Relaxed structures from a DFT study of Fe on In's site near the interface of amorphous HfO2 on amorphous In3GaZn2O8

They can include metastable forms and reference structures, such as a clean host or a free molecule. Learned potentials proposed many of the starting structures, and made any amorphous part.

A periodic cell (FeGa20Hf80In59O320Zn40, charge +2, net moment 3 μB), relaxed in HSE06:
520
Lattice="11 11 0 -11 11 0 0 0 26.6804" pbc="T T T"
O -5.826 14.364 0.077
In 1.652 9.212 0.216
In 1.723 20.085 0.247
O 4.294 5.838 0.305
O 4.153 16.682 0.361
Fe -1.248 12.394 0.529
O -6.009 11.005 0.572
O 4.774 11.09 0.582
O -0.831 16.082 0.598
O -7.487 8.243 0.744
O 3.423 8.303 0.706
Ga 0.785 4.041 0.774
Ga 0.571 14.933 0.818
In -1.414 1.819 0.941
O 0.625 18.325 0.942
O -0.524 5.379 0.96
O 0.329 7.788 1.084
Zn -6.016 12.807 1.197
Zn 4.884 12.925 1.154
O 0.428 13.1 1.163
O -4.024 5.258 1.445
Zn -4.118 7.298 1.426
Zn 6.897 7.472 1.436
O 7.398 9.614 1.425
O -3.47 9.823 1.421
O -3.992 16.417 1.393
O -2.198 7.345 1.538
O -2.06 18.344 1.546
In -1.376 9.355 1.736
In -1.466 20.407 1.794
O 0.654 20.975 1.84
O 0.557 2.506 1.893
O 0.713 10.139 1.934
In -9.187 11.819 1.934
O 1.884 5.016 1.984
In -6.147 9.497 1.971
In 4.741 9.529 1.966
Zn -5.255 15.122 2.037
In 3.623 6.516 2.099
O -1.596 11.593 2.07
In 3.743 17.532 2.141
Zn 7.159 11.422 2.158
Zn -3.748 11.493 2.345
In 1.719 11.942 2.287
In -2.164 16.26 2.327
In -2.144 5.268 2.39
Ga 0.669 6.428 2.362
O -4.498 13.315 2.444
O 1.381 15.584 2.374
O 9.199 11.396 2.485
O -7.536 13.056 2.47
O 3.406 13.169 2.508
O 6.332 13.264 2.54
Zn 5.895 15.117 2.506
Ga 0.765 17.371 2.48
O 5.328 7.642 2.743
O -1.869 3.194 2.771
O -5.585 7.615 2.802
O -7.958 10.314 2.937
O 3.062 10.409 3.042
O -1.667 14.342 2.957
O 2.064 7.305 3.225
Zn 3.013 3.777 3.274
O 4.595 4.992 3.337
O 2.157 18.231 3.287
O -5.27 10.706 3.527
O 5.767 10.697 3.489
O 4.521 16.017 3.474
Zn 3.018 14.743 3.553
O -0.583 6.092 3.655
In 1.496 9.165 3.717
O -0.546 17.022 3.68
In 1.489 20.151 3.729
Zn 4.253 11.841 3.843
O -0.851 9.241 3.854
Zn -6.883 11.767 3.876
Zn -3.228 13.619 3.899
O -0.768 20.072 3.893
In -0.008 3.245 3.989
Zn 7.717 13.393 3.966
O 0.66 12.527 4.135
O -3.169 5.635 4.245
In -0.004 14.789 4.155
O 0.651 1.179 4.272
O -3.107 16.661 4.271
In 9.891 11.08 4.548
In -0.99 11.28 4.452
In 5.739 6.528 4.611
In -5.227 6.593 4.731
In -1.799 7.471 4.683
O -2.957 11.714 4.706
In -1.849 18.417 4.709
O 1.818 3.934 4.754
O 7.2 8.111 4.837
O -3.754 8.121 4.903
O 7.969 11.663 4.955
O 1.883 14.886 5.099
In 6.567 9.946 5.313
In -4.374 9.983 5.288
O -7.562 12.303 5.53
O 3.485 12.401 5.468
O -1.196 3.658 5.614
O 3.809 6.872 5.637
O 1.799 9.161 5.729
O -3.897 14.117 5.672
O 7.057 14.091 5.685
O 3.841 17.93 5.715
Ga -2.909 4.644 5.838
O -9.185 9.223 5.756
O -1.184 14.848 5.797
Ga -2.937 15.714 5.923
In 2.574 5.231 6.203
In 1.551 12.488 6.201
O -6.258 9.735 6.319
O 4.661 9.742 6.272
In -9.497 12.096 6.262
O -4.701 5.493 6.389
O -0.229 11.21 6.423
In 2.65 16.335 6.415
O -4.72 16.515 6.352
O -1.124 8.021 6.544
Ga 3.335 8.43 6.5
O 10.631 11.007 6.536
Ga -7.64 8.5 6.556
O -1.153 18.929 6.576
Zn 0.305 9.28 6.942
Ga -6.747 11.42 6.948
Ga 4.196 11.431 6.895
In -3.349 12.475 6.889
Zn -5.504 14.6 6.881
Zn 5.518 14.596 6.94
In 7.594 12.414 6.968
Zn 0.293 20.143 7.009
O -3.503 10.428 7.12
O 7.379 10.352 7.2
O -2.156 5.347 7.392
O -5.416 12.587 7.369
O 5.533 12.57 7.401
O 3.808 4.244 7.487
O 1.009 5.514 7.469
O 3.854 15.257 7.614
O -2.29 16.359 7.568
O 1.003 16.619 7.558
In -0.432 3.974 7.65
In -0.439 15.079 7.772
O 0.831 2.237 7.913
Ga -1.84 7.078 7.912
O -8.286 11.264 7.912
O 2.675 11.386 7.878
O 0.856 13.377 7.962
Ga -1.896 18.095 7.997
O -1.937 2.307 8.059
O -1.919 13.325 8.063
Zn -4.612 6.062 8.201
Zn -4.623 17.047 8.186
O 2.842 8.126 8.251
O 2.843 19.122 8.279
In -0.641 11.65 8.535
In 10.289 11.575 8.578
O -3.457 7.591 8.701
O 7.487 7.597 8.768
O 0.477 9.819 8.823
O -4.687 15.07 8.811
O 6.36 15.089 8.835
O 0.466 20.761 8.878
Zn 1.471 6.743 8.955
In -3.94 9.706 9.036
In 6.999 9.693 9.106
Zn 1.472 17.777 9.075
O -0.591 7.036 9.266
O -0.625 18.046 9.332
Zn 5.406 12.312 9.416
Zn -5.56 12.37 9.404
Zn -8.888 12.942 9.365
Zn 2.161 12.967 9.371
In 4.282 4.473 9.537
In -8.398 9.795 9.544
In 2.625 9.826 9.492
O -5.951 10.426 9.518
O 4.956 10.391 9.584
In -2.966 3.346 9.749
O 9.026 10.043 9.74
O -1.945 10.068 9.69
O 7.28 12.215 9.707
O -3.7 12.263 9.72
In 4.356 15.477 9.652
O -0.971 4.242 9.771
O 5.257 6.411 9.833
In -2.992 14.366 9.758
O -0.98 15.256 9.836
O -5.696 6.429 9.863
O -7.028 13.458 9.879
O 4.01 13.465 9.928
O 2.641 5.668 10.236
Ga -0.492 8.827 10.23
O 2.686 16.692 10.295
Ga -0.522 19.819 10.29
O -0.59 1.202 10.525
O -0.557 12.224 10.505
O 1.315 8.07 10.675
O -8.698 11.458 10.747
O 2.326 11.463 10.734
O 1.307 19.06 10.741
Ga -1.196 5.917 10.76
Ga -1.227 16.927 10.821
In -3.967 7.09 10.996
In 6.982 7.074 10.997
In 3.763 7.197 11.109
O -4.341 9.102 11.116
O 1.639 2.968 11.184
O -2.983 5.287 11.166
In -7.181 7.202 11.171
O 6.615 9.095 11.165
In -2.454 11.583 11.225
O 1.665 13.986 11.209
O -3.013 16.281 11.172
O -1.828 7.682 11.308
In 8.507 11.58 11.258
O -1.869 18.68 11.364
O -7.403 9.174 11.502
Ga -5.816 10.156 11.486
In -0.398 3.038 11.578
O 3.539 9.149 11.573
Ga 5.129 10.133 11.565
In -0.379 14.039 11.597
O -2.496 2.708 11.755
Zn 0.767 11.393 11.831
O -2.477 13.709 11.767
Zn -10.255 11.392 11.854
In -7.446 12.922 11.924
In 3.573 12.924 11.946
O 4.032 4.069 12.1
In 2.023 4.794 12.096
O -0.196 9.704 12.069
O 4.074 15.096 12.108
In 2.049 15.801 12.132
O -0.212 20.699 12.111
O -0.133 5.233 12.154
O -5.579 11.89 12.206
O 5.426 11.881 12.24
O -0.116 16.256 12.182
O 5.389 6.766 12.543
O -5.561 6.773 12.577
In 1.338 8.341 12.762
In 1.307 19.333 12.814
Zn -2.947 4.227 12.894
Zn -2.968 15.208 12.898
O -2.941 10.704 12.994
O 8.06 10.715 13.042
In -1.864 8.808 13.075
In -1.893 19.812 13.117
O -0.178 1.527 13.163
O 2.583 6.598 13.159
O -0.151 12.522 13.151
O 2.627 17.63 13.188
Ga 4.955 5.111 13.26
Ga 5.018 16.109 13.281
O -8.378 12.012 13.579
O 2.633 12.017 13.578
O -5.795 9.868 13.674
O 5.2 9.859 13.692
O -0.29 7.503 13.841
O -4.62 15.118 13.794
O 6.408 15.074 13.809
O 1.232 3.95 13.949
O -0.308 18.504 13.88
Zn 5.856 8.047 13.991
Zn -5.11 8.079 14.031
O 1.245 14.95 13.967
O -3.252 7.765 14.105
O 7.718 7.762 14.129
Hf -4.632 11.415 14.185
Hf 6.372 11.402 14.236
O -1.802 4.615 14.409
Hf -0.027 5.599 14.365
Zn -7.61 10.38 14.359
Zn 3.37 10.37 14.351
O -1.805 15.603 14.403
Hf -0.03 16.588 14.369
Hf 1.19 2.057 14.677
O -8.772 8.786 14.687
O 2.234 8.772 14.655
Zn -1.19 11.729 14.676
Zn 9.788 11.758 14.714
Hf 1.205 13.036 14.69
O 4.311 5.309 15.001
O 4.344 16.306 15.012
O -5.787 12.933 15.075
O 5.216 12.912 15.116
Hf 3.171 17.994 15.328
Hf 3.127 7.012 15.352
O -10.486 10.988 15.416
O 0.515 10.969 15.393
O -2.906 11.432 15.353
O 8.095 11.412 15.424
Zn -2.713 6.726 15.571
Zn -2.722 17.723 15.586
O -0.562 2.458 15.667
O -6.11 8.015 15.712
O 4.898 7.972 15.696
O -0.556 13.438 15.65
O 1.482 5.92 15.822
Hf -5.184 14.916 15.756
Hf 5.839 14.867 15.78
O 1.495 16.957 15.812
O -5.118 10.778 16.198
O 5.872 10.752 16.207
O -8.529 13.358 16.233
O 2.473 13.378 16.242
O -0.995 16.948 16.245
O -0.994 5.957 16.258
O -7.834 10.684 16.349
O 3.124 10.712 16.314
O -3.513 13.807 16.342
Hf -1.755 3.887 16.43
O -4.006 5.412 16.385
O 7.496 13.78 16.402
Hf -1.749 14.855 16.405
O -4.061 16.456 16.398
Hf -9.63 9.745 16.659
Hf 1.363 9.754 16.696
Hf -6.643 12.237 16.817
Hf 4.351 12.193 16.867
O -3.384 7.928 17.078
O 7.661 7.931 17.094
Hf 5.831 8.919 17.219
O 2.496 7.828 17.277
O -0.189 8.281 17.344
Hf -5.175 8.974 17.282
Hf -3.198 11.912 17.265
O -6.335 14.404 17.345
O 2.524 18.822 17.303
Hf 7.808 11.894 17.35
O 4.68 14.387 17.364
O -0.184 19.278 17.381
O 0.13 4.104 17.599
Hf 0.653 6.41 17.644
O -1.512 10.683 17.649
O 0.156 15.114 17.574
Hf 0.61 17.384 17.622
O 9.527 10.667 17.685
Hf 1.996 3.286 17.914
Hf 2.026 14.299 17.922
O -2.365 4.629 18.234
O -1.766 13.073 18.234
O -2.345 15.657 18.184
O -1.759 2.035 18.309
Hf -1.94 8.8 18.301
O -5.045 12.295 18.29
O 5.943 12.257 18.346
Hf -3.923 6.004 18.351
O -5.711 7.332 18.402
Hf -3.906 17.004 18.366
Hf -1.937 19.808 18.368
O 5.329 7.366 18.457
O 4.521 9.874 18.541
O 7.248 10.03 18.548
O -3.749 10.058 18.509
O -9.616 10.6 18.511
O 1.27 10.691 18.497
O 2.189 5.151 18.706
O -7.62 12.87 18.692
O 3.355 12.874 18.698
O 2.185 16.191 18.707
O -6.404 9.805 18.761
O 0.889 2.099 19.095
O 0.879 13.138 19.135
Hf -7.494 8.062 19.191
Hf -0.455 0.524 19.255
Hf -0.566 11.55 19.274
Hf -0.943 3.637 19.436
Hf 3.634 8.136 19.402
Hf -5.798 13.982 19.423
Hf -0.932 14.673 19.403
O -4.941 15.738 19.379
O 6.006 15.792 19.384
O -0.312 5.851 19.512
O -2.653 7.176 19.489
Hf 5.236 13.983 19.454
O -0.313 16.864 19.498
O -2.633 18.173 19.502
O 1.519 7.692 19.746
O 1.463 18.72 19.755
O -0.894 9.409 19.903
Hf 5.882 10.714 20.049
O -0.951 20.481 20.034
Hf -4.768 10.996 20.135
Hf -8.359 11.56 20.09
Hf 2.445 11.688 20.118
O -4.2 13.246 20.47
O 6.794 13.387 20.546
Hf 1.537 5.749 20.621
Hf 1.522 16.771 20.621
O 3.656 17.626 20.618
O 3.635 6.534 20.654
O 2.678 9.717 20.749
O -1.177 13.005 20.687
O -2.317 15.495 20.67
O -1.103 1.858 20.75
O -2.268 4.444 20.756
O -8.026 9.581 20.78
O -6.436 12.029 20.778
O 4.471 12.027 20.755
O 5.036 9.049 20.933
O 0.525 3.947 21.011
O -10.213 11.116 21.002
O 0.576 11.176 21.043
Hf -1.713 6.314 21.132
O -3.037 10.842 21.06
O 4.243 14.675 21.133
O 0.456 15.02 21.057
Hf -1.676 17.319 21.125
Hf 0.679 9.036 21.154
O -6.661 14.675 21.17
Hf 0.78 20.047 21.227
O 7.304 10.62 21.41
O -5.162 9.563 21.658
O -8.638 12.897 21.684
O 2.231 12.922 21.77
O 0.104 6.927 21.878
Hf -3.523 14.454 21.886
O 0.124 17.985 21.884
Hf 7.462 14.455 22.013
Hf 0.404 2.12 22.059
O -3.02 7.552 22.092
Hf 0.241 13.178 22.125
O -2.932 18.592 22.076
Hf 4.388 5.488 22.244
Hf 4.373 16.498 22.174
O -4.627 5.15 22.427
O -4.588 16.169 22.364
O 2.261 5.576 22.524
Hf -3.142 9.51 22.494
O 2.272 16.639 22.501
Hf 3.85 9.161 22.606
Hf 8.248 9.504 22.64
Hf -6.956 9.173 22.66
O -0.964 9.287 22.686
Hf -6.861 13.156 22.687
Hf 4.091 13.177 22.662
O 1.916 8.54 22.832
O 2.021 19.571 22.849
O -0.736 20.406 22.808
O -2.142 16.329 23.024
O -2.173 5.324 23.067
O -6.192 7.308 23.247
O 4.768 7.378 23.244
O -6.893 11.091 23.227
O 4.089 11.084 23.157
O -4.783 13.262 23.154
O -2.097 13.614 23.162
O -2.193 2.587 23.325
O 6.133 13.324 23.289
O 4.012 15.076 23.625
O 0.649 0.661 23.737
O -6.914 15.031 23.674
Hf -3.751 17.561 23.741
O 0.368 3.21 23.808
Hf -3.781 6.535 23.794
Hf 1.319 6.803 23.796
O 0.421 11.651 23.807
Hf 1.355 17.877 23.781
O 0.388 14.252 23.867
O -2.517 10.811 24.146
O 7.301 8.614 24.224
O -3.899 8.581 24.283
O 8.604 10.874 24.277
Hf -0.616 10.046 24.454
Hf -3.423 12.708 24.532
Hf -1.342 15.241 24.535
Hf -1.364 4.184 24.563
Hf 7.474 12.662 24.687
O -7.771 12.892 24.684
O 3.143 12.937 24.66
Hf -0.464 21.248 24.693
O 3.738 9.203 24.821
O -0.096 16.924 24.815
O -0.076 5.837 24.906
O -7.134 9.178 24.851
O 5.727 5.83 24.969
O 2.797 6.274 25.02
O 6.09 11.136 25.004
O 2.809 17.308 25.019
O -5.248 5.808 25.091
O -4.858 11.309 25.081
O 0.513 8.417 25.181
O 0.601 19.497 25.232
Hf 1.132 1.929 25.267
Hf -6.914 11.133 25.326
Hf 4.049 11.131 25.27
O -3.168 14.564 25.259
Hf 1.103 12.807 25.359
O -2.602 17.22 25.413
O -3.03 3.444 25.54
O -2.592 6.156 25.455
Hf 3.812 4.354 25.637
Hf -6.511 7.336 25.605
Hf 4.466 7.407 25.562
Hf 3.651 15.273 25.572
O -0.839 13.632 25.944
Hf -3.747 9.801 26.006
Hf 7.325 9.822 26.003
O -1.786 9.042 26.08
O -0.19 0.598 26.194
O -0.453 3.135 26.217
O 2.162 11.159 26.239
O 1.862 14.636 26.232
O -1.665 20.105 26.213
O 2.103 3.549 26.272
Zn -4.364 4.572 26.34
Hf -1.009 7.053 26.314
O -0.335 11.265 26.291
Zn -4.172 15.831 26.256
Hf -0.968 18.054 26.324
O 5.105 14.189 26.426
O 6.028 8.307 26.508
O -8.667 11.189 26.52
O -2.801 12.026 26.544
O -4.98 8.3 26.671
O 7.893 11.915 26.677
